| Formula | Symmetry | Method | Remark | Mixing enthalpy with respect to Pna21 ZnSiN2 and Pna21 MgSiN2 [meV/atom] |
|---|---|---|---|---|
| ZnMgSi2N4 | Pc, #7 | r2SCAN | doubtful: it includes the strain energy of another functional's geometry | -3.540 |